Computed values

A Mg interstitial defect (Mg_i) in 4H-carborundum (space group P63mc) was studied in HSE06, where its distance from the Mg atom to its nearest neighbour, C (charge +2) equals 2.03 Å.